Calculated properties

With HSE06, we obtain for O interstitial near the interfaces of HfO$_2$ on SiO$_2$ on Si(001) (2.0 Å into the amorphous SiO2 from interface 2, the first interface of SiO2 with HfO2, bonded to 1 Hf + 1 Si at charge -2) (remark: one site in one model) a total spin magnetisation in charge state -2 of 0.00 μ_B, a distance from the O atom to its nearest bonded neighbor, Si, in the -2 charge state of 1.636 Å and a q$_{IAO}$(O), charge state -2 of -0.89 e.

Calculations on oxygen vacancy with incorporated nitrogen near the interface between amorphous Al$_2$O$_3$ and the amorphous InGa$_3$Zn$_2$O$_8$ beneath it (depth in a-InGa$_3$Zn$_2$O$_8$ = 4.9 Å, relative to interface 1) with HSE06 (remark: one site in one model; the defect moves or rebonds away from this site; its depth differs with its charge) yield a total spin magnetisation in charge state +5 of 0.00 μ_B, a distance from the N atom to its nearest bonded neighbor, O, in the +5 charge state of 1.188 Å and a q$_{IAO}$(N), charge state +5 of 0.36 e.

With HSE06, we obtain for Pt on Si's site with added H near the interface of SiO2 on Si0.75Ge0.25(001) strained to Si (d$_{int}$ = 3.4 Å (in Si$_{0.75}$Ge$_{0.25}$, from interface #1)) (remark: one site in one model) a total spin magnetisation in charge state 0 of 1 μ_B and a maximum Hirshfeld spin moment on a single atom (Pt), charge state 0 of 0.23 μ_B.

With HSE06, we obtain for Ga_As near the interface of Al$_2$O$_3$-capped, cation-terminated In$_{0.5}$Ga$_{0.5}$As(001) (7.9 Å deep in In$_{0.5}$Ga$_{0.5}$As from its bottom cation-terminated (001) interface with Al$_2$O$_3$ (interface 2), site with 2 Ga and 2 In nearest neighbors) (remark: one site in one model) a total spin magnetisation in charge state +2 of 0.00 μ_B, a distance from the Ga atom to its nearest bonded neighbour, Ga, charge state +2 of 2.432 Å and a q$_{IAO}$(Ga), charge state +2 of 0.03 e.

With HSE06, we obtain for an O vacancy with added NH near the interface of Al2O3 on Al0.25Ga0.75N(0001) (0.8 Å into the amorphous Al2O3 from interface 1, the Ga face, (0001), of Al0.25Ga0.75N against Al2O3) (remark: one site in one model) a total spin magnetisation in charge state +1 of 1 μ_B and a maximum Hirshfeld spin moment on a single atom (N), charge state +1 of 0.61 μ_B.

With HSE06, we obtain for a Si dangling bond (backed by two Si and one O) with added NH2 near the interface of Al2O3 on Si(001) (0.6 Å into the Si from interface 2, the lower (001) face of Si against Al2O3) (remark: one site in one model; the passivant also bonds to other atoms) a total spin magnetisation in charge state 0 of 0.00 μ_B.

Calculations on H_i near Al$_2$O$_3$/As-terminated GaAs(001) (8.8 Å into the GaAs from interface 1, the upper As-terminated (001) face of GaAs against Al2O3, bonded to 1 As + 1 Ga at charge +1, bonded to 1 Ga at charge -1) with HSE06 (remark: one site in one model) yield a total spin magnetisation in charge state -1 of 0.00 μ_B, a distance from the H atom to its nearest bonded neighbor, Ga, in the -1 charge state of 1.666 Å and a q$_{IAO}$(H), charge state -1 of -0.19 e.

Calculations on Ga_As defect close to the pseudomorphic In$_{0.5}$Ga$_{0.5}$As-on-InP(001) interface (3.8 Å from interface 1 on the In$_{0.5}$Ga$_{0.5}$As side, at a site with 2 Ga and 2 In nearest neighbours) with HSE06 (remark: one site in one model) yield a total spin magnetisation in charge state -2 of 0.00 μ_B, a distance from the Ga atom to its nearest bonded neighbour, Ga, charge state -2 of 2.393 Å and a q$_{IAO}$(Ga), charge state -2 of -0.46 e.